Calculations on the hafnium–yttrium complex (Hf<sub>Zr</sub>–Y<sub>Zr</sub>) in monoclinic zirconium dioxide [P2<sub>1</sub>/c] (charge -1, atom: Y with 7 O at 2.17 to 2.35 Å, part of the defect) with HSE06 ΔSCF on r2SCAN geometries (remark: such values missed their lab check, which had only other elements) yield a ΔE<sub>B</sub>(Y 3d) relative to Y_Zr (q = -1) of 0.02 eV.

Calculations on the aluminum–yttrium complex (Al<sub>Zr</sub>–Y<sub>Hf</sub>) in HZO (HfZrO<sub>4</sub>) [Pc] (polar orthorhombic phase, Hf and Zr in alternate (001) planes, charge 0, atom: Y with 8 O at 2.18 to 3.01 Å, part of the defect) with HSE06 ΔSCF on r2SCAN geometries (remark: such values missed their lab check, which had only other elements) yield a ΔE<sub>B</sub>(Y 3d) relative to Y_Hf (q = -1) of 0.37 eV.

With r2SCAN ΔSCF, we obtain for the aluminum–oxygen complex (Al<sub>Y</sub>–O<sub>i</sub>) in cubic yttria (charge -2, on the Y site with 6 O at 2.25 to 2.33 Å, atom: Y with 7 O at 2.22 to 2.52 Å, 2.2 Å from the defect) (remark: such values missed their lab check, which had only other elements) an Y 3d BE shift referenced to the same crystallographic site in the pristine host of -0.48 eV, an Y 3d XPS chemical shift vs. the mean of all yttrium sites in the defect-free crystal of -0.50 eV, an initial-state term of ΔE<sub>B</sub>(Y 3d) (defective minus perfect crystal, same site) of -0.47 eV and a ΔE<sub>B</sub>(Y 3d) due to final-state effects (vs. the same site in the pristine host) of -0.01 eV.